Within rVV10, LiHgBr$_{3}$ [No. 12] (ε$_{biax}$ = +1% in the (001) plane, all other strains zero) is found to have an energy difference ΔE with respect to the unstrained lattice of 0.635 meV/atom and an average of the two in-plane principal stresses (tension taken as positive) of 0.339 GPa.
Within r²SCAN, NaCl-type CdS (uniaxial strain ε = +0.5% along [111]) is found to have an energy difference ΔE with respect to the unstrained lattice of 0.109 meV/atom and a uniaxial stress (tension positive) of 0.482 GPa.
Within CHGNet 0.3.0 (machine-learned potential), MgSe [No. 136] (ε$_{biax}$ = +1.6% in the (100) plane, all other strains zero) is found to have an energy difference ΔE with respect to the unstrained lattice of 3.601 meV/atom and an average of the two in-plane principal stresses (tension taken as positive) of 1.774 GPa.
Within PET-OMAD-S (machine-learned potential), AgTlSe [No. 62] (biaxially strained by -2.4% in the (010) plane) is found to have an energy difference ΔE with respect to the unstrained lattice of 3.652 meV/atom and an average of the two in-plane principal stresses (tension taken as positive) of -1.002 GPa.
MgCdS$_{2}$ [No. 160] (biaxially strained by -1.5% in the (0001) plane) was studied in mBEEF, where its energy difference ΔE with respect to the unstrained lattice equals 4.271 meV/atom and its average of the two in-plane principal stresses (tension taken as positive) equals -1.709 GPa.
Within PET-OMat-S (machine-learned potential), Pt$_{4}$Pd$_{3}$Si [No. 139] (shear strain of +1.12% between the [110] and [001] directions) is found to have an energy difference ΔE with respect to the unstrained lattice of 0.363 meV/atom and a shear stress of 0.702 GPa.
Within MACE-MPA-0 (machine-learned potential), Ba$_{2}$LaNbO$_{6}$ [No. 148] (biaxially strained by -0.8% in the (0001) plane) is found to have an energy difference ΔE with respect to the unstrained lattice of 1.354 meV/atom and an average of the two in-plane principal stresses (tension taken as positive) of -1.619 GPa.
Al$_{5}$As$_{2}$Sb$_{3}$ [No. 119] (biaxially strained by +2% in the (001) plane) was studied in GGA-PBEsol, where its energy difference ΔE with respect to the unstrained lattice equals 5.575 meV/atom and its average of the two in-plane principal stresses (tension taken as positive) equals 1.661 GPa.
RbScTe2 [P63/mmc] (+0.8% biaxial strain in the (0001) plane) was studied in GGA-PBEsol, where its energy difference ΔE with respect to the unstrained lattice equals 0.803 meV/atom and its average of the two in-plane principal stresses (tension taken as positive) equals 0.486 GPa.
Within GGA-PBEsol, Rb2Ga2SiGe [P-6m2] (+3% biaxial strain in the (0001) plane, other dimensions held) is found to have an energy difference ΔE with respect to the unstrained lattice of 17.93 meV/atom and an average of the two in-plane principal stresses (tension taken as positive) of 2.898 GPa.
Within PET-OMAD-S (machine-learned potential), low quartz (SiO$_{2}$) (shear strain of +2.25% between the [1$\bar{1}$00] and [0001] directions) is found to have an energy difference ΔE with respect to the unstrained lattice of 1.111 meV/atom and a shear stress of 1.231 GPa.
Ba$_{2}$RuAlO$_{6}$ [No. 225] (shear strain of +1.5% between the [110] and [001] directions) was studied in SevenNet-l3i5 (machine-learned potential) (remark: not the ground state), where its energy difference ΔE with respect to the unstrained lattice equals 0.956 meV/atom and its shear stress equals 1.597 GPa.